First-principles data

crystal, symmetry, system, measured, functional, remark, result
tetragonal ordered Hf0.5Ti0.5Fe4Zn, "P-4m2, #115", "(1,1) superlattice", -, GGA-PBEsol, doubtful, formation energy -0.2 eV per atom
tetragonal ordered Ta2Mo0.5W0.5Fe, "P4/mmm, #123", "(2,2) superlattice", -, r²SCAN, doubtful, orbital moment of the most magnetic element 0.087 μB
orthorhombic Al2MoCrV2Nb2, "Pmn2_1, #31", "(2,2) superlattice", -, GGA-PBEsol, "doubtful: the average over energy may be far from the value at the Fermi level itself, and can even change the other way", density of states within about 0.4 eV of the Fermi level 1.131 states/eV per atom
CaNiPdGeSi, Pma2, 2 + 2 superlattice, -, optB86b-vdW, -, density of states within about 0.4 eV of the Fermi level 0.515 states/eV per atom
VB, Pnma, -, VB (Cmcm): formation enthalpy -138.49 kJ/mol (298 K), WC, doubtful: it includes the strain energy of another functional's geometry, formation energy -0.9 eV per atom
monoclinic CoPt3Al2 intermetallic, "Cm, #8", -, -, r²SCAN, doubtful: it includes the strain energy of another functional's geometry, formation energy -0.6 eV per atom
orthorhombic ordered Hf2Zr0.5Ti0.5N, "Cmmm, #65", "(2,2) superlattice", -, PET-OMAD-S (machine-learned potential), -, formation energy -0.9 eV per atom
Nb3V3Ru2, Amm2, 1 + 1 superlattice, -, PET-OMAD-S (machine-learned potential), -, bulk modulus 202 GPa
hexagonal TiPtIn intermetallic, "P6_3/mmc, #194", -, -, LAK, -, computed band gap 0.0 eV
tetragonal BaCa2SnO (barium calcium tin oxide), "P4/mmm, #123", -, -, MACE-MPA-0+D3(BJ) (machine-learned potential), -, shear modulus (Hill average) 32.95 GPa; Young's modulus (Hill average) 81.69 GPa; elastic constant C11 79.42 GPa; elastic constant C12 47.84 GPa; elastic constant C13 25.45 GPa; elastic constant C33 114.8 GPa
MoNi3Pd4, P-4m2, -, -, HISS, -, computed band gap 0.0 eV
SrSbO2Br, P21/m, -, -, HSE, -, density 4.713 g/cm³; mean distance to the nearest neighbour 2.309 Å; lattice constant a 7.204 Å; lattice constant b 4.184 Å; lattice constant c 7.731 Å; β of the conventional cell 103.7 °